DFT results

compound, space group, case, theory, result, measured
KTlCr2F6, "Fm-3m, cubic", +3% biaxial (001) strain at constant perpendicular cell length, PBEsol, largest atomic spin magnetic moment 3.702 Bohr magnetons; avg. in-plane stress (+ = tension) 4.614 GPa, -
K3NaMnO4, "C2/c, monoclinic", -, PBE+U, largest atomic spin magnetic moment 3.790 Bohr magnetons, -
cubic KMnF3, -, "AFM, alternating (110) planes", PBE, largest atomic spin magnetic moment 4.849 Bohr magnetons, "KMnF3 (perovskite, Pm-3m): ordered moment = 5.1 μB (for Mn, neutron diffraction)"
Zr2FeIr5B2, "P4/mbm, tetragonal", -, PBE, largest atomic spin magnetic moment 2.970 Bohr magnetons, -